First-principles data

* trigonal MoZnInF6 (space group P312, No. 149): PBEsol+DMFT maximum PM-phase persistent d-shell moment 2.875 μ_B, largest unscreened (instantaneous) d-shell local moment 2.967 μ_B
* trigonal Pb6S5Se (space group P-3m1, No. 164): DFT-LDA formation energy per atom -0.60 eV per atom
* rhombohedral ordered Al0.4Ga0.6P0.8Sb0.2 (space group R3m, No. 160): DFT (PBEsol) (remark: without LO-TO splitting) highest optical phonon frequency at Γ 432 cm⁻¹
* rhombohedral titanium(IV) sulfide (space group R3m, No. 160): rVV10 (remark: without LO-TO splitting) highest optical phonon frequency at Γ 364 cm⁻¹